DFT results

Within harmonic transition-state theory on r2SCAN+rVV10//rev-vdW-DF2, the reaction TiI4* + SiCl3* → TiI3* + SiCl3I* on Si-terminated TiSi(210) (axes b < c < a) (remark: the same calculation in rev-vdW-DF2 missed its lab check on barriers; close to its periodic image, so may depend on the cell's size; a lower path, on which other bonds change too, may exist; a much lower path may exist) is found to have a log10 of the forward rate constant in s⁻¹ at 200 °C, per site at unit coverages of -12.8, a log10 of the forward rate constant in s⁻¹ at 300 °C, per site at unit coverages of -8.3, a log10 of the forward rate constant in s⁻¹ at 400 °C, per site at unit coverages of -5.1 and a log₁₀(k_−1/s⁻¹), reverse step, per site with θ = 1 for each reacting adsorbate, T = 300 °C of 3.3.
the reaction Ti(CH3CH(CH3)O)4* → Ti(CH3CH(CH3)O)3* + CH3CH(CH3)O* on Si-terminated C54-TiSi2(111) precovered with 17.6 Ti per nm² (1.82 nm² cell) was studied in harmonic transition-state theory on optB88-vdW//rev-vdW-DF2 (remark: the same calculation in rev-vdW-DF2 missed its lab check on clean surfaces' barriers; an adsorbed state may be short-lived; only an estimate, as no saddle converged; may be too fast, as any rise to the separated fragments isn't counted), where its log10 of the forward rate coefficient in s⁻¹ at 200 °C equals 9.6, its log10 of the forward rate coefficient in s⁻¹ at 300 °C equals 10.1 and its log10 of the forward rate coefficient in s⁻¹ at 400 °C equals 10.5.
Within harmonic transition-state theory on optB88-vdW//rev-vdW-DF2, Ti(CH3)Cl* → Ti(CH3)* + Cl* on N/Ti-terminated TiN(100) (remark: the same calculation in rev-vdW-DF2 missed its lab check on barriers) is found to have a log10 of the forward rate coefficient in s⁻¹ at 200 °C of -3.5, a log10 of the forward rate coefficient in s⁻¹ at 300 °C of -0.7, a log10 of the forward rate coefficient in s⁻¹ at 400 °C of 1.3 and a log₁₀(k_−1/s⁻¹), reverse step, per site with θ = 1 for each reacting adsorbate, T = 300 °C of 12.3.
Within harmonic transition-state theory on RPBE//rev-vdW-DF2, the reaction AlH(CH3)* → Al(CH3)* + H* on Al-terminated θ-CuAl2(001) (remark: the surface itself rearranges) is found to have a log10 of the forward rate coefficient in s⁻¹ at 200 °C of 9.2, a log10 of the forward rate coefficient in s⁻¹ at 300 °C of 10.0, a log10 of the forward rate coefficient in s⁻¹ at 400 °C of 10.6 and a log₁₀(k_−1/s⁻¹), reverse step, per site with θ = 1 for each reacting adsorbate, T = 300 °C of 12.1.
Within harmonic transition-state theory on r2SCAN+rVV10//rev-vdW-DF2, the dissociation of adsorbed CF3C(O)CCOH into adsorbed CF3C(O)CCO and H on Ir(211) (remark: the same calculation in rev-vdW-DF2 missed its lab check on barriers) is found to have a log10 of the forward rate coefficient in s⁻¹ at 200 °C of 5.7, a log10 of the forward rate coefficient in s⁻¹ at 300 °C of 7.0, a log10 of the forward rate coefficient in s⁻¹ at 400 °C of 8.0, a log₁₀(k_−1/s⁻¹), reverse step, per site with θ = 1 for each reacting adsorbate, T = 300 °C of 1.7 and a log10 of the reactive sticking probability at 300 °C of 0.0.
the reaction Mo((CH3)3CN)2(N(CH3)2)2* + O* → Mo((CH3)3CN)2(CH3NCH2)(N(CH3)2)* + OH* on Mo(110) precovered with 9.1 O per nm² (supercell area of 1.75 nm²) was studied in harmonic transition-state theory on r2SCAN+rVV10//rev-vdW-DF2 (remark: the same calculation in rev-vdW-DF2 missed its lab check on clean surfaces' barriers; the layer rearranges into a higher form than its reference, and a lower one may exist; may be too fast, as any rise to the separated fragments isn't counted), where its log10 of the forward rate constant in s⁻¹ at 200 °C, per site at unit coverages equals -1.3, its log10 of the forward rate constant in s⁻¹ at 300 °C, per site at unit coverages equals 1.2 and its log10 of the forward rate constant in s⁻¹ at 400 °C, per site at unit coverages equals 2.9.
Al(CH3CH(CH2)CH3)Cl* → AlCl* + CH3CH(CH2)CH3* on the Al-terminated Al3Ti(110) surface was studied in harmonic transition-state theory on optB88-vdW//rev-vdW-DF2 (remark: the same calculation in rev-vdW-DF2 missed its lab check on barriers), where its log10 of the forward rate coefficient in s⁻¹ at 200 °C equals 8.0, its log10 of the forward rate coefficient in s⁻¹ at 300 °C equals 8.8, its log10 of the forward rate coefficient in s⁻¹ at 400 °C equals 9.3 and its log₁₀(k_−1/s⁻¹), reverse step, per site with θ = 1 for each reacting adsorbate, T = 300 °C equals 12.4.
the reaction Ru(C6H6)(chd)* → Ru(cyclo[CCHCHCHCHCH])(chd)* + H* on Ru(10-11) (chd: 1,3-cyclohexadiene) was studied in harmonic transition-state theory on RPBE//rev-vdW-DF2, where its log10 of the forward rate coefficient in s⁻¹ at 200 °C equals 5.9, its log10 of the forward rate coefficient in s⁻¹ at 300 °C equals 7.2, its log10 of the forward rate coefficient in s⁻¹ at 400 °C equals 8.2, its log₁₀(k_−1/s⁻¹), reverse step, per site with θ = 1 for each reacting adsorbate, T = 300 °C equals -12.3 and its log10 of the reactive sticking probability at 300 °C equals -9.8.